DFT results

1. PbZn2HgS4 in I-42m: r2SCAN meta-GGA (remark: doubtful: the cell and its end members may not have kept one structure) energy of mixing from PbHg3S4 and PbZn3S4 in the I-42m structure 7.281 meV/atom